Simulation summary

We ran PET-OMAD-S (machine-learned potential) on wurtzite CdO [P63mc] and found that its energy relative to zinc blende is -12.02 meV per atom. We ran PBEsol on AlP [P42/mnm] and found that its energy relative to zinc blende is 70.68 meV per atom. When wurtzite GaSb [P63mc] is calculated with PET-OMat-S (machine-learned potential), the energy relative to zinc blende is 3.29 meV per atom. We ran r2SCAN on BP [R-3m] and found that its energy relative to zinc blende is 107.2 meV per atom. We ran MS2 on ordered Si0.5Ge0.5 [P-6m2] and found that its energy relative to zinc blende is 2.18 meV per atom. When α-HgS is calculated with PET-MAD-S 1.6+D3(BJ) (machine-learned potential), the energy relative to zinc blende is -47.12 meV per atom.